When BaPd$_{2}$PAs (space group P4/mmm) is calculated with DFT-PBEsol, the energy of formation is -0.8 eV/atom.

When HfZrW4 (space group F-43m) is calculated with DFT-r2SCAN, the density of states within about 0.4 eV of the Fermi level is 0.437 states/eV per atom.

When neutral Ga$_{i}$ in ordered Ga$_{0.2}$Al$_{0.8}$As (space group Imm2) (vs. pure elements, 30 atoms/cell) is calculated with DFT-r2SCAN (remark: doubtful: it includes the strain energy of another functional's geometry), the defect formation energy is 3.8 eV.

When a free-standing 2D crystal of TiSnS$_{4}$ (space group P2/m) (number of layers: 2) is calculated with DFT-r2SCAN, the ionization energy is 6.7 eV.

We ran SevenNet-0 (machine-learned potential) on ordered Sn$_{0.5}$Ge$_{0.5}$Al$_{0.5}$In$_{0.5}$O$_{3}$ (space group R3) and found that its elastic Debye temperature is 388.8 K.

When neutral Ti$_{i}$ in TiSiC$_{2}$ (space group R3m) (28-site supercell) is calculated with RPBE, the theoretical widest gap near the Fermi level is 0.439 eV and the theoretical gap between filled and empty levels is 0.000 eV.

When a free-standing 2D crystal of Hf$_{2}$ZrSnSe$_{8}$ is calculated with DFT-PBE, the work function is 5.6 eV.

When a free-standing 2D crystal of niobium diselenide (space group P6$_{3}$/mmc) (1L) is calculated with optB88-vdW, the cleavage energy is 0.4 J/m2.

When Ge$_{In}$ in L12 Ag$_{3}$In (1 of 8 replaced) is calculated with r2SCAN+rVV10 (remark: doubtful), the density of states within about 0.4 eV of the Fermi level is 0.314 states/eV per atom.

When neutral In$_{Se}$ (site 3 of 3) in ordered In$_{0.25}$Ga$_{0.75}$Se$_{0.75}$S$_{0.25}$ (space group P3m1) (vs. pure elements, 32 atoms/cell) is calculated with PET-OMat-S+D3(BJ) (machine-learned potential), the defect formation energy is 2.8 eV.

We ran MACE-MPA-0 (machine-learned potential) on Ba$_{3}$Zn$_{3}$AsPTeO$_{14}$ (space group P3) and found that its bulk modulus is 75 GPa.

When ordered In$_{0.625}$Al$_{0.375}$N (space group Cm) is calculated with DFT-PBEsol, the theoretical widest gap near the Fermi level is 0.772 eV and the theoretical gap between filled and empty levels is 0.772 eV.

We ran PET-MAD-S 1.6 (machine-learned potential) on a (110) slab of Ta$_{2}$W$_{2}$Mo (space group I4mm) (film thickness 6.8 Å) and found that its surface energy is 3.1 J/m2.

We ran r2SCAN+SOC on a (110) slab of Na$_{2}$CdPb (space group F-43m) (film thickness 10.6 Å) (remark: doubtful: it includes the strain energy of another functional's geometry) and found that its surface energy is 0.4 J/m2.

We ran DFT-PBE on the (11-20) surface of ScGaMgO4 (space group R3m) (6.7 Å film) and found that its mean distance to the nearest neighbour is 1.940 Å, its distance between the film's outermost nuclei is 5.308 Å and its shortest distance between two atoms is 1.870 Å.

When a free-standing 2D crystal of BiSbTe$_{3}$ (space group R-3m) (number of layers: 2) is calculated with SevenNet-0+D3(BJ) (machine-learned potential), the cleavage energy is 0.4 J/m2.